Calculated properties

crystal, symmetry, system, theory, result
YbAgBi, P63mc, "(11-20) surface plane, t_film = 9.6 Å", r2SCAN, mean distance to the nearest neighbour 2.906 Å; distance between the film's outermost nuclei 7.692 Å; shortest distance between two atoms 2.856 Å
CdNiF4, -, "(010)-oriented film, ~10 Å thick ({110} of the parent tetragonal lattice), outermost F replaced by Cl", PBEsol, mean distance to the nearest neighbour 2.079 Å; height between the outermost atoms 10.35 Å; distance from a replaced site to the nearest atom of the rest of the film 2.248 Å